With r²SCAN, we obtain for an O atom (bonded to 1 In, 1 Ga and 1 Zn; 3.99 Å from the defect) at interstitial H (charge +1; as a hydroxyl; nearest metals In at 2.6 Å, Ga at 2.7 Å, Zn at 2.7 Å, Zn at 2.8 Å and Ga at 3.0 Å) in non-crystalline InGaZnO₄ (remark: such values missed their lab check; a learned potential made the glass) a nuclear quadrupole coupling constant C_Q of ¹⁷O of 2.36 MHz and an EFG asymmetry parameter η of 0.25.